{"formula": "Mn3Fe2Ni5", "sg": "P4/mmm", "xc": "PBE", "net magnetic moment [μB per atom]": 2.02}